Calculated properties

r2SCAN+U gives CsCeP<sub>4</sub>O<sub>12</sub> (#4) an energy above the convex hull of 0.0 meV per atom and a ρ of 3.33 g/cm³.
r2SCAN shifted to the HSE06 gap + SOC gives WMo<sub>3</sub>Te<sub>4</sub>Se<sub>4</sub> (#156) a calculated absorption onset energy minus bandgap of 0.89 eV, a direct optical absorption onset E<sub>onset</sub> at 10 μm⁻¹ of 1.65 eV, an absorption coefficient at 589 nm from direct transitions of 24 per μm and a photovoltaic efficiency limit of a 0.5 μm film from direct optical transitions of 5.3 %.